Simulation summary

optB88-vdW//rev-vdW-DF2 gives the dissociation step COH(ad) → OH(ad) + C(ad) on β-Mo2N(001) with mixed Mo/N termination (remark: the same calculation in rev-vdW-DF2 missed its lab check) an activation barrier from the adsorbed reactant of 0.07 eV.
ωB97M-V/SMD//B3LYP-D4 predicts that the second transition state in the aqueous cleavage of the Ge-Si bond of GeH2(SiH3)-SiH3 (a cluster model of SiGe) by F⁻ with NH4⁺ (3 further explicit waters, etchant at 1 mol/L, its parts already together, direct path with no adduct; at this point: H transfer) has an intrinsic atomic orbital charge on the central Ge of 0.65 e and an intrinsic atomic orbital charge on the leaving Si of -0.07 e.
PBEsol on HSE06 geometries gives the Vac(Sr)–Vac(O) center in antiferrodistortive SrTiO3 (charge +1, spin 1/2, on the O site with 4 Sr and 2 Ti at a mean 2.49 Å, about C1 symmetry, nucleus: O with 2 Ti at 1.93 to 2.30 Å and 3 Sr at 2.58 to 2.94 Å, with the most spin, mean of 2 alike) (remark: this charge is never the stable one; some of the distortion may be the host's own) an isotropic ¹⁷O hyperfine coupling a of -25.9 MHz, an axial ¹⁷O hyperfine coupling b (A∥ = a + 2b) of -58.5 MHz, a quadrupole coupling eQVzz/h of ¹⁷O of -5.33 MHz and a net spin on the atom (in its Voronoi cell) of 0.388 electrons.
scalar-relativistic ωB97M-V gives an isolated Si⁰–Se⁰ atom pair (lowest electronic state found, head-on collision, by centre-of-mass energy) (remark: not checked against measurements) a distance of closest approach (at 1000 eV) of 0.4944 Å and a distance of closest approach (at 3000 eV) of 0.3249 Å.
PBEsol gives the band of the scissor of SiH2 bonded to Cl and Ge (one mode per cell) at the reacting site after the step SiH2Cl2(g) → SiH2Cl* + Cl* (at the two atoms of one dimer (bare Si and bare Ge)) on otherwise hydrogen-saturated 2×1 silicon (001) surface (2.4 nm² cell) (remark: the product may have lower forms) a harmonic wavenumber of 872 cm-1.
ωB97X-D3(BJ) predicts that the gas-phase oxidative addition MoCp(CO)(NO) + CH3CH2I → Mo(C2H5)CpI(CO)(NO) has a C-I distance (broken bond, in the product) of 4.74 Å, a C-I Mayer bond order (broken bond, in the product) of 0.00, a Mo-C distance (new bond in the product) of 2.25 Å, a Mo-C Mayer bond order (new bond in the product) of 0.97, a Mo-I distance (new bond in the product) of 2.76 Å and a Mo-I Mayer bond order (new bond in the product) of 1.01.
PBEsol predicts that YRuGa3 in Pm-3m (r2SCAN structure) has a mean Fermi velocity of 4.78 ×10⁵ m/s.
rev-vdW-DF2 gives an adlayer of N(CH3)2 on N/Ti-terminated TiN(100) (1.07 nm² cell) (remark: not checked against measurements; the surface itself rearranges; a forced packing, past saturation) a mean formation energy per adsorbate (7.5 per nm², against CH4(g), NH3(g) and H2(g)) of 2.73 eV.